Calculated properties

* ScFe3B2 (P6/mmm): r2SCAN meta-GGA L* 80, CIE a* -1, b* coordinate in CIELAB colour space 8, chroma (C*ab) 8
* Sb2TeY4 (I-42d): r2SCAN+rVV10 4d-projected electron count per Y site in the occupied bands 2.2, yttrium 4d band centre (filled states only, Fermi level at zero) -2.34 eV, 5s-projected electron count per Sb site in the occupied bands 1.5, antimony 5s band centre (filled states only, Fermi level at zero) -9.93 eV, 5p-projected electron count per Sb site in the occupied bands 3.8, antimony 5p band centre (filled states only, Fermi level at zero) -3.09 eV
* CoO6PbSe2 (Pna21): r2SCAN+U C11 75.9 GPa, C12 43.5 GPa, C13 36.3 GPa, C22 76.6 GPa, C23 42.5 GPa, C33 162 GPa
* Ba4In2S5Te2 (P4/mbm): HSE06 hybrid DFT calculated bandgap energy 2.9 eV